Calculated properties

We ran GGA-PBEsol on ZnMoO4 (space group P2/c) (+3% uniaxial strain along [001], other dimensions held) and found that its strain energy per atom is 7.924 meV/atom and its applied uniaxial stress (σ > 0 for tension) is 7.598 GPa. When GaAl2N2P (space group Cm) (+1.2% (100) biaxial strain) is calculated with MS0, the strain energy per atom is 3.450 meV/atom and the mean biaxial stress (tension positive) is 3.454 GPa. We ran PET-MAD-S 1.6 (machine-learned potential) on In5As4Sb (space group R3m) (-1.5% uniaxial strain along [11-20]) and found that its strain energy per atom is 1.334 meV/atom and its applied uniaxial stress (σ > 0 for tension) is -0.948 GPa. When ZnS (space group P3m1) ((11-20) biaxial strain, ε∥ = +2%, ε⊥ = 0) is calculated with r²SCAN+rVV10, the strain energy per atom is 8.794 meV/atom and the mean biaxial stress (tension positive) is 3.498 GPa. When LaCu4In (space group F-43m) (+1% (001) biaxial strain) is calculated with PET-OMat-S (machine-learned potential), the strain energy per atom is 1.115 meV/atom and the mean biaxial stress (tension positive) is 1.039 GPa. When NiAs-type MgSe (+0.75% (0001) biaxial strain) is calculated with PET-OMAD-S+D3(BJ) (machine-learned potential), the strain energy per atom is 0.986 meV/atom and the mean biaxial stress (tension positive) is 1.069 GPa. We ran r²SCAN on AgCu8 (space group I4/mmm) (+0.8% biaxial strain in the (001) plane) and found that its strain energy per atom is 0.397 meV/atom and its mean biaxial stress (tension positive) is 0.909 GPa. When ScIn3GaN5 (space group R3m) (-2.25% biaxial strain in the (0001) plane, other dimensions held) is calculated with GGA-PBEsol, the strain energy per atom is 16.30 meV/atom and the mean biaxial stress (tension positive) is -8.450 GPa. We ran r²SCAN on ScNbO4 (space group C2/m) ((001) biaxial strain, ε∥ = +2.4%, ε⊥ = 0) and found that its strain energy per atom is 19.15 meV/atom and its mean biaxial stress (tension positive) is 8.685 GPa. We ran r²SCAN on CsRb2BiF6 (space group R3) (+1% (0001) biaxial strain) and found that its strain energy per atom is 0.702 meV/atom and its mean biaxial stress (tension positive) is 0.492 GPa. We ran r²SCAN on MgHgZnSe3 (space group P3m1) ((11-20) biaxial strain, ε∥ = -3%, ε⊥ = 0) and found that its strain energy per atom is 18.86 meV/atom and its mean biaxial stress (tension positive) is -4.058 GPa. When Al5N2P2Sb (space group R3m) (+1.5% [11-20] uniaxial strain) is calculated with r²SCAN, the strain energy per atom is 0.428 meV/atom and the applied uniaxial stress (σ > 0 for tension) is 0.858 GPa. When HgZnSSe (space group P3m1) (+2% (0001) biaxial strain) is calculated with optPBE-vdW, the strain energy per atom is 4.744 meV/atom and the mean biaxial stress (tension positive) is 1.519 GPa. When SrAl2C2 (space group P-3m1) (+2.4% biaxial strain in the (0001) plane) is calculated with GGA-PBEsol, the strain energy per atom is 13.81 meV/atom and the mean biaxial stress (tension positive) is 6.456 GPa. We ran WC on CaAl2Te4 (space group P4/nbm) (-1% (001) biaxial strain) and found that its strain energy per atom is 1.359 meV/atom and its mean biaxial stress (tension positive) is -0.644 GPa. When LiZrRhSn (space group F-43m) (-2.25% biaxial strain in the (001) plane) is calculated with GGA-PBEsol, the strain energy per atom is 10.75 meV/atom and the mean biaxial stress (tension positive) is -4.636 GPa. When Zn3CoN (space group P4/mmm) (-2% uniaxial strain along [001]) is calculated with SevenNet-0 (machine-learned potential), the strain energy per atom is 2.457 meV/atom and the applied uniaxial stress (σ > 0 for tension) is -3.126 GPa. We ran r²SCAN on kesterite-type Cu2ZnSnS4 (-4.5% [001] uniaxial strain) and found that its strain energy per atom is 6.494 meV/atom and its applied uniaxial stress (σ > 0 for tension) is -2.214 GPa. We ran GGA-PBEsol on MgBi4O8 (space group P-1) (-2% biaxial strain in the (001) plane) and found that its strain energy per atom is 6.653 meV/atom and its mean biaxial stress (tension positive) is -3.636 GPa. When 2H-SiC (applied [11-20]–[1-100] shear of +2.4%) is calculated with r²SCAN, the strain energy per atom is 3.983 meV/atom and the shearing stress is 5.151 GPa. When FrTl2NbS4 (space group I-42m) (+0.8% [110] uniaxial strain) is calculated with r²SCAN, the strain energy per atom is 0.025 meV/atom and the applied uniaxial stress (σ > 0 for tension) is 0.026 GPa. When InGa2Al3Sb6 (space group P3m1) (-1% (11-20) biaxial strain) is calculated with r²SCAN+SOC, the strain energy per atom is 2.120 meV/atom and the mean biaxial stress (tension positive) is -1.136 GPa. When Ca2Rh3As (space group R-3m) (-0.5% (0001) biaxial strain) is calculated with PET-OMAD-S (machine-learned potential), the strain energy per atom is 0.595 meV/atom and the mean biaxial stress (tension positive) is -1.117 GPa. We ran r²SCAN+rVV10 on InGa2Te2Se (space group Cm) (+3% biaxial strain in the (001) plane, other dimensions held) and found that its strain energy per atom is 9.661 meV/atom and its mean biaxial stress (tension positive) is 1.536 GPa. We ran GGA-PBEsol on Ba2NF (space group R-3m) (+2.4% biaxial strain in the (0001) plane) and found that its strain energy per atom is 7.502 meV/atom and its mean biaxial stress (tension positive) is 2.209 GPa. When MgZnO2 (space group Cmmm) (-0.5% (001) biaxial strain) is calculated with rigid-ion Morse (force field), the strain energy per atom is 0.187 meV/atom and the mean biaxial stress (tension positive) is -0.463 GPa. When Co3N (space group P6_322) (+0.75% [0001] uniaxial strain) is calculated with HSE (remark: doubtful), the strain energy per atom is 0.199 meV/atom and the applied uniaxial stress (σ > 0 for tension) is 0.743 GPa. We ran GFN1-xTB (tight binding) on B31 NiSi (-1% (100) biaxial strain) (remark: doubtful: it relaxed to a cell whose proportions differ from the given one's by over 8%) and found that its strain energy per atom is 0.729 meV/atom and its mean biaxial stress (tension positive) is -1.155 GPa. When AlBNP (space group P3m1) ((0001) biaxial strain, ε∥ = +1.5%, ε⊥ = 0) is calculated with GGA-PBEsol, the strain energy per atom is 6.932 meV/atom and the mean biaxial stress (tension positive) is 6.347 GPa. When Ga2AlInAs3Sb (space group Cm) ((100) biaxial strain, ε∥ = +2%, ε⊥ = 0) is calculated with GGA-PBEsol, the strain energy per atom is 8.964 meV/atom and the mean biaxial stress (tension positive) is 2.680 GPa. When Ga3AlP2As2 (space group P3m1) (+2.4% [1-100] uniaxial strain) is calculated with GFN1-xTB (tight binding), the strain energy per atom is 3.646 meV/atom and the applied uniaxial stress (σ > 0 for tension) is 2.174 GPa. We ran r²SCAN+D3(BJ)-ATM on SrAgSCl (space group P4/nmm) (+2.4% uniaxial strain along [001], other dimensions held) and found that its strain energy per atom is 2.591 meV/atom and its applied uniaxial stress (σ > 0 for tension) is 1.498 GPa.